Simulation summary

- the product complex of the gas-phase ligand exchange Al(CH3)2Cl + TiCl4 → Al(CH3)Cl2 + Ti(CH3)Cl3, singlet: ωB97X-D3(BJ) Ti–C distance (bond formed in the reaction) 2.01 angstrom, Ti–C Mayer BO (bond made in the reaction) 1.24